Simulation summary

| compound | symmetry | system | method | remark | result |
|---|---|---|---|---|---|
| HfO2 | Pca21 | N on O's site next to interstitial H, charge -1, spin 1/2, on the O site with 3 Hf at a mean 2.10 Å, about C1 symmetry, nucleus: Hf with 6 O at 2.03 to 2.25 Å and 1 N at 2.17 Å, 3.53 Å from the atom with the most spin | DD-PBE0 on HSE06 geometries | this charge is never the stable one; the electron may be partly the host's own | spin-up minus spin-down electron count in the atom's Voronoi cell 0.004 electrons |
| amorphous GaZnO_x (Ga/Zn = 1/5) | - | O atom (bonded to 1 Ga and 3 Zn; 3.01 Å from the defect) at interstitial H (charge -1; as H on metal; nearest metals Zn at 1.6 Å, Zn at 1.7 Å, Zn at 2.7 Å, Zn at 2.9 Å and Zn at 3.0 Å) | LAK on r²SCAN geometries | such values missed their lab check; a learned potential made the glass; usually not the lowest form at this charge; includes a lasting rearrangement of the glass | NQCC C_Q for ¹⁷O -2.47 MHz |